Calculated properties

La12MgIn3 (P4/mmm), (001) surface, ending in LaIn over 2 La, LaIn, 2 La and LaIn by DFT (r2SCAN) → work function 2.70 eV